Simulation summary

Calculations on GaIn4P5 [No. 82] with HSE06 hybrid DFT yield a frequency of the lowest Γ-point optical mode (negative values denote imaginary frequencies) of 81.78 cm-1.
Calculations on AsGaInSb [No. 156] with HSE06 hybrid DFT yield a calculated bandgap energy of 0.00 eV.
With AM05, we obtain for As2CaNi2 [No. 164] a volume per atom of 17.5 Å3/atom.
With r2SCAN meta-GGA, we obtain for BiCaO3 [No. 146] an average electronic part of the relative permittivity of 4.715, a long-wavelength index of refraction (isotropic average) of 2.171 and a refractive index difference ne − no of 0.013.
With DFT (PBEsol), we obtain for GeHgRb2Se4 [No. 121] (remark: without LO-TO splitting) a highest Γ-point phonon frequency of 264 cm-1.
With DFT (PBEsol), we obtain for Ag8F6S [No. 148] (remark: doubtful: the gap is so narrow that the bands may be crossed or inverted) a calculated bandgap energy of 0.05 eV.
Calculations on CoIr2Zr [No. 12] with LDA (VWN) yield a density of electronic states g(E) within roughly 0.4 eV on either side of the Fermi level of 0.991 states/eV per atom.
Calculations on AgAlO2 [No. 33] (+1.2% shear strain between [001] and [010]) with DFT (PBEsol) (remark: doubtful) yield a low-frequency dielectric constant of 9.9.
With rVV10, we obtain for S4Se4Sn3Ti [No. 156] (remark: doubtful: the gap is so narrow that the bands may be inverted) a hole conductivity effective mass (directional harmonic mean) of 0.769 mₑ.
With HSEsol, we obtain for S5SeSn2Zr [No. 156] a calculated bandgap energy of 1.11 eV.
Calculations on BiCdP [No. 24] with HSE06 hybrid DFT yield a calculated bandgap energy of 0.00 eV.
Calculations on As2Li2MgZn [No. 115] with PET-OMat-S (machine-learned potential) (remark: without LO-TO splitting) yield a highest Γ-point phonon frequency of 391 cm-1.
Calculations on Cl2FOP [No. 14] with r2SCAN+D3(BJ) (remark: without LO-TO splitting) yield a highest Γ-point phonon frequency of 1326 cm-1.
With DFT (PBEsol), we obtain for Ni4PdPt3 [No. 139] a magnetization M of 0.52 μB per atom.
With DFT (PBEsol), we obtain for TaSi2 [Cmcm] a density of electronic states g(E) within roughly 0.2 eV on either side of the Fermi level of 0.422 states/eV per atom.
Calculations on Ge4TaV [No. 12] with HSE06 hybrid DFT yield a formation energy from the elements of -0.17 eV atom⁻¹.
With r2SCAN+D3(BJ), we obtain for LaIBr2 [Cmc21] (-1% uniaxial strain along [100]) a calculated bandgap energy of 2.96 eV.
Calculations on P2O5 [Fdd2] with GW (G0W0@r2SCAN) yield a calculated minimum direct energy gap of 9.239 eV.
With DFT (PBEsol), we obtain for C2CdGeTi4 [No. 187] a volume per atom of 13.8 Å3/atom.
With DFT (PBEsol), we obtain for AgCaH6Rh [No. 216] (-1.5% uniaxial strain along [001]) a low-frequency dielectric constant of 10.8.
Calculations on tetragonal O3PbTi [No. 99] (-3.6% uniaxial strain along [100], other dimensions held) with r2SCAN meta-GGA yield a strain energy Es of 14.41 meV/atom and an axial stress under uniaxial loading (tensile positive) of -9.725 GPa.
Calculations on AsHSr [No. 11] with PBEsol+D3 yield a frequency of the lowest Γ-point optical mode (negative values denote imaginary frequencies) of 61.52 cm-1.
Calculations on sphalerite-type CdSe (-3% uniaxial strain along [110]) with bond-order (force field) (remark: without LO-TO splitting) yield a highest Γ-point phonon frequency of 230 cm-1. Experimentally, unstrained CdSe (zincblende, F-43m) has a zone-centre TO phonon of 169 cm⁻¹ (300 K).
Calculations on Si3Sn [No. 10] (on the lattice of GeSi3) with mTASK yield a calculated minimum direct energy gap of 0.382 eV.